Simulation summary

| crystal | symmetry | system | theory | remark | result |
|---|---|---|---|---|---|
| YScZn | P4/nmm | (001) surface | r²SCAN | on (001), with the saddle 0.08 eV below the gas | NH₃ dissociation barrier starting from the gas-phase molecule at the r2SCAN level 0.00 eV |
| Tm₃UPt₁₂ | P4/mmm, No. 123 | - | r²SCAN | - | formation enthalpy -1.11 eV per atom |
| NaSn₂Se₃ | Immm, No. 71 | (101)-oriented surface | r2SCAN+rVV10 | - | work function Φ 4.75 eV |
| Hf₂Ni₂Si₃ | Cmcm, No. 63 | (010)-oriented surface | the study of adsorption in HSE06 (starting from r2SCAN's structures) | - | HSE06 adsorption energy of H 0.03 eV; HSE06 adsorption energy of S -1.75 eV; ΔΔE_ads(H − S) from HSE06 hybrid DFT 1.78 eV |